(2×1) phase of Cl-capped Si(001), reaction AsH3(g) + Cl* → AsH2* + HCl(g) (exchange with a surface group; the two bonds swap partners) at a surface Ge atom next to Si, calculated in a cell of 2.36 square nanometers by HSE06-D3(BJ)//r2SCAN+rVV10 (remark: not checked against measurements) => ΔE_ads of the pre-reaction complex (negative when bound) -0.20 eV, net energy change from isolated reactants to isolated products -0.15 eV, reaction energy from isolated reactants to adsorbed products (before desorption) 0.02 eV
bare Ru(0001), reaction [C5H5N]* + Ru(tmm)(CO)3 → [C5H5N]Ru(tmm)(CO)2* + CO (Ru(tmm)(CO)3 = tricarbonyl(trimethylenemethane)ruthenium) at a full inhibitor layer of pyridine (bound by pyridine → pyridine*; 2.5 per nm²), 1.57 nm² cell by r2SCAN+rVV10 (remark: an unconfirmed saddle) => net Bader charge of the reacting N atom at the TS -1.10 e, net Bader charge of the reacting Ru atom at the TS 0.85 e, net Bader charge of the reacting C atom at the TS 1.09 e
a-InGaZnO4 (low density, 5.53 g/cc), Ga atom (neighbours O at 1.85, 1.87, 1.87 and 1.88 Å; nearest metal In at 2.93 Å; 3.9 Å from the defect) at an O vacancy holding two H (charge +1; as two H on metals; the missing O was bonded to 1 Ga and 2 Zn; nearest metals Zn at 1.8 Å, Ga at 2.2 Å, Zn at 2.5 Å, Zn at 3.3 Å and Ga at 3.7 Å) by HSE06 on r2SCAN geometries (remark: a learned potential made the glass; the structure isn't a minimum in HSE06; this method's Ga and In couplings were 30 to 70% too small in two measured radicals; the isotropic part lacks core polarization; this form is never the stable one in HSE06) => A_iso(⁶⁹Ga) -27.0 MHz, ⁶⁹Ga hyperfine tensor principal component with the smallest absolute value -25.3 MHz, ⁶⁹Ga HFC tensor principal value of intermediate magnitude -27.6 MHz, ⁶⁹Ga hyperfine principal value (largest in magnitude) -28.0 MHz
CuCp adsorbed on Al-terminated θ-CuAl2(001) by optB88-vdW//rev-vdW-DF2 (remark: the same calculation in rev-vdW-DF2 missed its lab check) => formation energy relative to Cu(s), CH4(g) and H2(g) 5.25 eV
antipolar Pbca Hf0.5Zr0.5O2 (100) slab in vacuum (6 cation layers), clean film at a biaxial strain of +1.5%, Hf planes alternating with Zr planes, indexed to a 10.0 × 5.2 × 5.1 Å bulk cell by one-shot HSE06 on r2SCAN+rVV10 orbitals and geometries (remark: this method missed its lab check; the k-mesh can miss a band edge) => depth of the bulk valence band maximum below the average of the two surface vacuum levels 8.69 eV
non-crystalline In–Ga–Zn oxide with [In]:[Ga]:[Zn] = 1:4:1, O atom (bonded to 2 Ga and 1 Zn; 3.15 Å from the defect) at an O vacancy holding two H (charge +2; as one H on metal and a hydroxyl; the missing O was bonded to 3 Ga; nearest metals Ga at 1.8 Å, Ga at 2.4 Å, Ga at 2.8 Å, Ga at 2.9 Å and Ga at 3.1 Å) by DFT-r2SCAN (remark: such values missed their lab check; a learned potential made the glass; the sign means little, as η is near 1) => ¹⁷O quadrupolar coupling constant C_Q 4.97 MHz, η_Q 0.95
gas-phase dissociative electron attachment e⁻ + RhMeF → RhMe⁻ + F by PBE0-D3(BJ)//ωB97X-D3(BJ) (remark: not checked against measurements) => thermochemical onset at 0 K 2.93 eV
all-amorphous HfO2-on-In3GaZn2O8 stack, In atom (bonded to 4 O at 2.06 to 2.20 Å and 1 N at 2.20 Å; bonded to the added N; 3.1 Å into the amorphous In3GaZn2O8 from the interface) at N on O's site with added H (charge 0; 2.4 Å into the amorphous In3GaZn2O8 from the interface) in a stack by r2SCAN ΔSCF on HSE06 geometries (remark: atoms' shifts narrowly missed their lab check; one small model of the interface; a lower structure may be missing) => ΔBE(In 3d) vs. the interior mean of defect-free amorphous In3GaZn2O8 -0.38 eV
SrTiO3–BaTiO3 perovskite superlattice with (111) orientation, 3 and 1 cation planes in turn, stress-free, space group Cm, pseudocubic axes a ≤ b ≤ c by PBEsol on r2SCAN+rVV10 geometries (remark: not checked against measurements) => site-averaged aa component of the Ti Born effective charge tensor 7.00 e, site-averaged b-axis Born effective charge of titanium 6.93 e, average c-axis Born charge of titanium 6.90 e, site-averaged aa component of the O Born effective charge tensor -3.20 e, site-averaged b-axis Born effective charge of oxygen -3.18 e, average c-axis Born charge of oxygen -3.17 e
aqueous-phase hydrolysis of the Si-C linkage by H3O⁺ in the SiF3-CH3 cluster representing a low-κ organosilicate dielectric, plus 3 explicit H2O, etchant conc. 1 M, proceeding associatively by ωB97M-V/SMD//B3LYP-D4 (remark: this method missed its lab check; probably too high, as the hydronium must stay beside the bond) => E_el(reactant complex) − E_el(separated reactants) -14.5 kJ/mol, electronic energy of the first saddle point (Si–O bond making with H transfer) relative to the separated-reactant asymptote 35.7 kJ/mol, electronic energy of the first intermediate (adduct) relative to the separated reactants 12.3 kJ/mol, electronic energy of the second transition state relative to the separated reactants (Si-O forms and H transfer) 62.2 kJ/mol, ΔE_el(separated reactants → adduct IM2) 20.8 kJ/mol, TS3 electronic energy (Si-O bond breaks, vs. free reactants) 36.9 kJ/mol
the reaction Si3H8* → SiH3SiH2SiH2* + H* on Si-terminated ZrSi2(021) (axes c < a < b) by harmonic transition-state theory on r2SCAN+rVV10//rev-vdW-DF2 (remark: the same calculation in rev-vdW-DF2 missed its lab check on barriers) => log10 of the reverse reaction rate per site in s⁻¹ at unit coverages and 300 °C -1.7, log10 of the reactive sticking coefficient at 300 °C -0.1
amorphous In-Ga oxide (In:Ga = 2:1), O atom (of a hydroxyl; neighbours Ga at 1.97 Å (which has 4 O), In at 2.32 Å (4 O), In at 2.41 Å (6 O); H at 1.006 Å; 1.01 Å from the defect) at interstitial H (charge -1; as a hydroxyl; nearest metals Ga at 2.4 Å, In at 2.4 Å, Ga at 2.4 Å, In at 2.7 Å and Ga at 2.7 Å) by DFT-r2SCAN (remark: not checked against measurements; a learned potential made the glass; the structure isn't a minimum in HSE06; metals trap two of the electrons, and in HSE06 such forms are almost never as stable as charge +1; without the cell's charged background, about 0.2 eV higher per unit of positive charge; with the core hole its sign may differ) => initial-state O 1s core-level binding energy shift relative to the O average in the defect-free film 1.57 eV, defect-induced initial-state shift in the O 1s binding energy of the same atom 0.90 eV